DFT results

Task: estimate the r²SCAN+U and HSE06 result for Mg2Co3O8 [P63mc, No. 186].
Answer: strongest IR peak position 537 cm^-1, integrated intensity of the strongest infrared absorption band 3482 km/mol, total IR intensity 9726 km/mol and highest polar LO phonon frequency 766 cm^-1

Q: What does r²SCAN and HSE06 give for K2Cu3(SeO3)4 [P-1, No. 2]?
A: The strongest IR peak position is 688 cm^-1, the integrated intensity of the strongest infrared absorption band is 2148 km/mol, the total IR intensity is 8105 km/mol and the highest polar LO phonon frequency is 886 cm^-1.

Task: estimate the DFT (r2SCAN) result for Al2O3 [C2/m, No. 12].
Answer: strongest IR peak position 486 cm^-1, integrated intensity of the strongest infrared absorption band 1088 km/mol, total IR intensity 3577 km/mol and highest polar LO phonon frequency 970 cm^-1

Q: What does r²SCAN and PBEsol+U give for LaCrOS2 [Pnma, No. 62]?
A: The strongest IR peak position is 361 cm^-1, the integrated intensity of the strongest infrared absorption band is 587 km/mol, the total IR intensity is 3433 km/mol and the highest polar LO phonon frequency is 586 cm^-1.

Task: estimate the PBEsol+U result for Ca3CuRhO6 [C2/c, No. 15].
Answer: strongest IR peak position 527 cm^-1, integrated intensity of the strongest infrared absorption band 1603 km/mol, total IR intensity 8192 km/mol and highest polar LO phonon frequency 639 cm^-1

Q: What does r²SCAN+rVV10 and r²SCAN give for Li(NH3)B3H8 [Cc, No. 9]?
A: The strongest IR peak position is 2497 cm^-1, the integrated intensity of the strongest infrared absorption band is 622 km/mol, the total IR intensity is 3344 km/mol and the highest polar LO phonon frequency is 3555 cm^-1.

Q: What does r²SCAN+rVV10 and r²SCAN give for As2S5 [Fdd2, No. 43]?
A: The strongest IR peak position is 334 cm^-1, the integrated intensity of the strongest infrared absorption band is 457 km/mol, the total IR intensity is 1056 km/mol and the highest polar LO phonon frequency is 507 cm^-1.

Task: estimate the DFT (r2SCAN) result for Sm2GeB2O8 [Pbcn, No. 60].
Answer: strongest IR peak position 812 cm^-1, integrated intensity of the strongest infrared absorption band 1854 km/mol, total IR intensity 10667 km/mol and highest polar LO phonon frequency 1149 cm^-1

Q: What does DFT (r2SCAN) give for Zn2SnGeN4 [I-4, No. 82]?
A: The strongest IR peak position is 549 cm^-1, the integrated intensity of the strongest infrared absorption band is 2316 km/mol, the total IR intensity is 7129 km/mol and the highest polar LO phonon frequency is 756 cm^-1.

Task: estimate the DFT (r2SCAN) result for MgBe2As2 [P-3m1, No. 164].
Answer: strongest IR peak position 433 cm^-1, integrated intensity of the strongest infrared absorption band 1263 km/mol, total IR intensity 2827 km/mol and highest polar LO phonon frequency 506 cm^-1

Q: What does r²SCAN+U and HSE06 give for Mg2Mn(PO4)2 [P21/c, No. 14]?
A: The strongest IR peak position is 1074 cm^-1, the integrated intensity of the strongest infrared absorption band is 1851 km/mol, the total IR intensity is 8150 km/mol and the highest polar LO phonon frequency is 1189 cm^-1.

Q: What does DFT (r2SCAN) give for Ba8Bi4O17 [P1, No. 1]?
A: The strongest IR peak position is 250 cm^-1, the integrated intensity of the strongest infrared absorption band is 1776 km/mol, the total IR intensity is 23013 km/mol and the highest polar LO phonon frequency is 621 cm^-1.

Q: What does DFT (r2SCAN) give for K3TcO2(CN)4 [P-1, No. 2]?
A: The strongest IR peak position is 778 cm^-1, the integrated intensity of the strongest infrared absorption band is 1003 km/mol, the total IR intensity is 2530 km/mol and the highest polar LO phonon frequency is 2174 cm^-1.

Task: estimate the r²SCAN+U and HSE06 result for MgV(CO3)2 [R-3].
Answer: strongest IR peak position 1427 cm^-1, integrated intensity of the strongest infrared absorption band 5664 km/mol, total IR intensity 7481 km/mol and highest polar LO phonon frequency 1590 cm^-1

Q: What does DFT (r2SCAN) give for cubic antiperovskite Ca3BiN?
A: The strongest IR peak position is 306 cm^-1, the integrated intensity of the strongest infrared absorption band is 4637 km/mol, the total IR intensity is 5180 km/mol and the highest polar LO phonon frequency is 409 cm^-1.

Task: estimate the DFT (r2SCAN) result for Sr6GaN5 [P63/mcm, No. 193].
Answer: strongest IR peak position 287 cm^-1, integrated intensity of the strongest infrared absorption band 3552 km/mol, total IR intensity 9604 km/mol and highest polar LO phonon frequency 637 cm^-1

Task: estimate the r²SCAN+U and HSE06 result for FeScIn2O6 [R3, No. 146].
Answer: strongest IR peak position 420 cm^-1, integrated intensity of the strongest infrared absorption band 2233 km/mol, total IR intensity 9291 km/mol and highest polar LO phonon frequency 671 cm^-1

Q: What does DFT (r2SCAN) give for Bi3ScMo2O12 [C2/c, No. 15]?
A: The strongest IR peak position is 718 cm^-1, the integrated intensity of the strongest infrared absorption band is 3331 km/mol, the total IR intensity is 20322 km/mol and the highest polar LO phonon frequency is 919 cm^-1.

Q: What does DFT (r2SCAN) give for Pb6(BAs4O16)(AsO4) [P-4]?
A: The strongest IR peak position is 771 cm^-1, the integrated intensity of the strongest infrared absorption band is 4211 km/mol, the total IR intensity is 23710 km/mol and the highest polar LO phonon frequency is 1009 cm^-1.

Task: estimate the DFT (r2SCAN) result for Cd2OS [I-42d, No. 122].
Answer: strongest IR peak position 245 cm^-1, integrated intensity of the strongest infrared absorption band 689 km/mol, total IR intensity 1909 km/mol and highest polar LO phonon frequency 447 cm^-1

Q: What does r²SCAN+rVV10 and r²SCAN give for AgAlSnSe4 [I-4, No. 82]?
A: The strongest IR peak position is 366 cm^-1, the integrated intensity of the strongest infrared absorption band is 577 km/mol, the total IR intensity is 1454 km/mol and the highest polar LO phonon frequency is 382 cm^-1.

Task: estimate the r²SCAN and HSE06 result for Ba2InRuO6 [Fm-3m].
Answer: strongest IR peak position 558 cm^-1, integrated intensity of the strongest infrared absorption band 6510 km/mol, total IR intensity 11970 km/mol and highest polar LO phonon frequency 721 cm^-1

Task: estimate the DFT (r2SCAN) result for tetragonal double perovskite Ba2HoTaO6.
Answer: strongest IR peak position 527 cm^-1, integrated intensity of the strongest infrared absorption band 2749 km/mol, total IR intensity 11488 km/mol and highest polar LO phonon frequency 690 cm^-1

Q: What does r²SCAN+rVV10 and r²SCAN give for La(H2PO2)3·H2O [P-1]?
A: The strongest IR peak position is 3359 cm^-1, the integrated intensity of the strongest infrared absorption band is 1656 km/mol, the total IR intensity is 11204 km/mol and the highest polar LO phonon frequency is 3535 cm^-1.